formula	space group	method	ΔE<sub>f</sub> [eV/atom]
orthorhombic ThSbAs	Pnma, #62	r2SCAN	-1.05